Computed values

hybrid DFT (HSE06) gives Ta3V3Co10 (space group Imm2) a computed band gap Eg of 0.00 eV.